Simulation summary

At the DD-r²SCAN level, a native Hf interstitial (Hf_{i}) in m-HfO2 (net spin 0 μB at charge +2 and 1 μB at charge +1) (remark: a lower electronic state was found; the host also self-traps holes; such values missed their lab check) shows a vertical photoluminescence energy for hole capture at charge +1 of 3.89 eV and an optical ionization energy (vertical) for hole detrapping from charge +2 of 5.56 eV.